r²SCAN gives orthorhombic ScNiB₃ (Cmcm, no. 63) a lightness (L*) of 77, a CIE a* of 0.00, a CIELAB b* (+ yellow, − blue) of 6 and a C* of 6.

r²SCAN gives La2ZrPt4Ge3 (P-4m2) a lightness (L*) of 71, a CIE a* of 3, a CIELAB b* (+ yellow, − blue) of -3 and a C* of 4.

r²SCAN gives trigonal LiPtBi₂ (P3̄m1, no. 164) a lightness (L*) of 84, a CIE a* of -2, a CIELAB b* (+ yellow, − blue) of 5 and a C* of 5.

r²SCAN predicts that monoclinic Sr₂GaAl₂ (C2/m, no. 12) has a lightness (L*) of 73, a CIE a* of 4, a CIELAB b* (+ yellow, − blue) of 1 and a C* of 4.